Task: estimate the r²SCAN result for tungsten-site bismuth in tetragonal tungstia (space group P4/nmm) (25% Bi) (remark: doubtful).
Answer: lattice parameter c 3.930 Å and change in average atomic volume 4.665 %

Task: estimate the TASK result for the (110) surface of Ca₂NH (dicalcium nitride hydride) (space group Fd-3m) (8.8 Å film).
Answer: VBM depth below vacuum 1.71 eV

Q: What does rev-vdW-DF2 give for Ni substituting for Ga in β-GaSe (space group P63/mmc) (1 in 16) (remark: doubtful: the moment doesn't fit the electron count, so bands are partly filled on this k-mesh)?
A: The M_tot per cell is 0.713 Bohr magnetons and the max. atomic spin moment m_s is 0.454 Bohr magnetons.

Q: What does r²SCAN give for the (110) surface of N5 Sc1 Zr4 (space group I4/m) (10.1 Å film)?
A: The mean density of states in a window of roughly ±0.2 eV centred on E_F is 0.345 states/eV per atom.

Q: What does MACE-MPA-0 (machine-learned potential) give for nitrogen-site boron in MAX-phase Zr₂InN (1 in 8)?
A: The substitution energy is 2.18 eV.

Task: estimate the LDA result for Ta2PdS6 (space group C2/m).
Answer: mean density of states in a window of roughly ±0.4 eV centred on E_F 0.142 states/eV per atom

Q: What does r2SCAN+SOC give for lead-site germanium (site 1 of 3) in Mg1 Pb3 S6 Sn2 (space group P3m1) (1 in 9)?
A: The substitution energy is 0.71 eV.

Task: estimate the r²SCAN result for Sb substituting for Si in ilmenite-type ZnSiO3 (space group R-3) (1 in 8).
Answer: M_tot per cell 1 Bohr magnetons and max. atomic spin moment m_s 0.192 Bohr magnetons